Simulation summary

compound  space group  case  method  remark  result
orthorhombic Ba3MgO4  Pmmm  -  mBEEF  -  formation energy from the elements -2.55 eV atom⁻¹
monoclinic HfS2Se2Sn  Cm  -  r2SCAN+D3(BJ)  -  atomic volume 24.6 A^3/atom
trigonal AsBaO6Rh  P312  lattice parameters set to BaRhSbO6 values  GGA-PBEsol  -  highest spin magnetic moment among all atomic sites 0.903 Bohr magnetons
monoclinic MoSeTe  Pm  -  PET-MAD-S 1.6 (machine-learned potential)  doubtful: it includes the strain energy of another functional's geometry  formation energy from the elements -0.51 eV atom⁻¹
cubic AgNNi3  Pm-3m  +3% equibiaxial strain in (001), other strain components zero  PET-OMat-S (machine-learned potential)  without LO-TO splitting  maximum zone-center phonon frequency (no LO-TO splitting) 489 cm-1
Fe6MnPdB4  Amm2  -  HISS  -  density of electronic states g(E) within roughly 0.4 eV on either side of the Fermi level 0.233 states/eV per atom; electron spin polarization in an energy window around EF 2.35 %; highest spin magnetic moment among all atomic sites 3.656 Bohr magnetons; Fe3MnB2–Fe3PdB2 mixing energy (Fmm2 endmembers as reference) -20.12 meV per atom
hexagonal AuCu5  P-62m  lattice parameters set to AuZn5 values  GGA-PBEsol  -  density of electronic states g(E) within roughly 0.2 eV on either side of the Fermi level 0.336 states/eV per atom
hexagonal Ni2TeY2  P-6m2  (0001) in-plane biaxial strain of -1%  r²SCAN  without LO-TO splitting  maximum zone-center phonon frequency (no LO-TO splitting) 256 cm-1